transition-state theory on rev-vdW-DF2//r2SCAN+rVV10 run on amorphous WO3 with 4.1 OH per nm² (a model of tungsten's native oxide), reaction C5H13O2Si* + H* → C3H8 + C2H6O2Si* at a full inhibitor layer of trimethoxy(propyl)silane (bound by Si(nPr)(OMe)3 + H* → SiC5H13O2* + CH4O; 2.0 per nm²), 1.46 nm² cell (remark: r2SCAN+rVV10 missed its lab check on layers' densities and losses; a higher saddle may lie on the way; a lower path may exist; one patch of a glass that a learned potential made; with estimated vibrations) finished: log10 of the forward rate constant in s⁻¹ at 250 °C = -6.4
transition-state theory on optB88-vdW//r2SCAN+rVV10 run on Ru(0001) surface covered by disordered RuO2 with 3.8 OH/nm² (Ru native-oxide model), reaction C2H3O2* → C2H3O* + O* at a full inhibitor layer of acetic acid (bound by AcOH + OH* → C2H3O2* + H2O; 3.8 per nm²), 1.57 nm² cell (remark: r2SCAN+rVV10 missed its lab check on layers' densities and losses; a lower path may exist; its electronic state is in doubt; one patch of a glass that a learned potential made; with estimated vibrations) finished: log10 of the forward rate constant in s⁻¹ at 250 °C = -5.2
transition-state theory on rev-vdW-DF2//r2SCAN+rVV10 run on amorphous SiO2 with 4.1×10¹⁴ OH/cm², reaction C6H6O3P* + H* → C6H6 + HO3P* at a full inhibitor layer of phenylphosphonic acid (bound by PhPO3H2 + OH* → PC6H6O3* + H2O; 3.4 per nm²), 1.45 nm² cell (remark: r2SCAN+rVV10 missed its lab check on layers' densities and losses; one patch of a glass that a learned potential made; other bonds change too; the slab has a lower form; with estimated vibrations) finished: log10 of the forward rate constant in s⁻¹ at 250 °C = -15.5
transition-state theory on optB88-vdW//r2SCAN+rVV10 run on bare TiN(100), reaction PC4H10O3* → C4H8 + PH2O3* at a full inhibitor layer of butylphosphonic acid (bound by BuPO3H2 → PC4H10O3* + ½ H2; 5.6 per nm²), 1.78 nm² cell (remark: r2SCAN+rVV10 missed its lab check on layers' densities and losses; other bonds change too; the saddle may be that of another motion; with estimated vibrations) finished: log10 of the forward rate constant in s⁻¹ at 250 °C = -26.8
transition-state theory on HSE06-D3(BJ)//r2SCAN+rVV10 run on monoclinic HfO2(-111) hydroxylated to 2.3 OH/nm² at terminal sites and 2.3 OH/nm² at bridging sites, reaction C4H9S* → C4H8 + S* + H* at a full inhibitor layer of butanethiol (bound by BuSH + OH* → C4H9S* + H2O; 3.8 per nm²), 1.31 nm² cell (remark: r2SCAN+rVV10 missed its lab check on layers' densities and losses; with estimated vibrations) finished: log10 of the forward rate constant in s⁻¹ at 250 °C = -14.3
transition-state theory on optB88-vdW//r2SCAN+rVV10 run on bare Pt(111), reaction C4H7O* → C3H7* + CO* at a full inhibitor layer of butanal (bound by butanal → C4H7O* + ½ H2; 5.4 per nm²), 1.67 nm² cell (remark: r2SCAN+rVV10 missed its lab check on layers' densities and losses; the reference surface relaxed to a lower form; with estimated vibrations) finished: log10 of the forward rate constant in s⁻¹ at 250 °C = -2.7
transition-state theory on optB88-vdW//r2SCAN+rVV10 run on clean (111) face of CoSi2 exposing a Si-Co-Si triple layer, reaction C4H9S* → C4H8 + SH* at a full inhibitor layer of butanethiol (bound by BuSH → C4H9S* + H*; 3.6 per nm²), 1.10 nm² cell (remark: r2SCAN+rVV10 missed its lab check on layers' densities and losses; a higher saddle may lie on the way; a structure isn't fully relaxed) finished: log10 of the forward rate constant in s⁻¹ at 250 °C = 0.9